{"compound": "(0001)-oriented wurtzite AlN between shorted (111)-oriented platinum electrodes", "system": "8 cation planes thick, fcc Pt strained to fit the film, abrupt single-domain model, with 1 N removed and 1 O added for each outermost cation at its top interface, polarized toward the top interface", "method": "LDA on r2SCAN+rVV10 geometries", "remark": "not checked against measurements; an electrode reconstructed; an electrode reconstructed in the reference capacitor; includes any change in the interface's reconstruction", "interface N replacement energy vs. the stoichiometric interface and N2 and O2 at 0 K (uncorrected) [eV per N replaced]": -2.54}